| crystal | system | theory | result |
|---|---|---|---|
| gaseous PbH3 | name: lead trihydride | ωB97M-V//ωB97X-D3(BJ) | Pb 6p character of the added electron's orbital in the geometry-optimised anion 60 %; H 1s character of the added electron's orbital in the geometry-optimised anion 22 %; Pb 6s character of the added electron's orbital in the geometry-optimised anion 17 %; r_rms (added-electron orbital, anion at its optimized geometry) 2.0 Å |
| gaseous PbBr | name: lead monobromide | ωB97M-V//ωB97X-D3(BJ) | Pb 6p character of the added electron's orbital in the geometry-optimised anion 94 %; Br 4p character of the added electron's orbital in the geometry-optimised anion 5 %; r_rms (added-electron orbital, anion at its optimized geometry) 2.2 Å |